r2SCAN gives Cs3H2F (Immm) ((001) in-plane biaxial strain of -0.75%) a longest distance from Cs to its first shell of neighbours of 3.189 Å and a strain normal to the (001) plane of 0.558 %.